First-principles data

According to DFT (PBE), Bi2O6Te (space group P21/c, No. 14) has a density of 8.49 g/cm³ and a cohesive energy of 4.03 eV/atom.
According to r2SCAN+U, BaCoGeO4 (space group Cc, No. 9) has a largest atomic moment of 2.47 μB, a magnetisation of 0.00 T and a lead of parallel spins over the best other order of -1 meV per magnetic atom.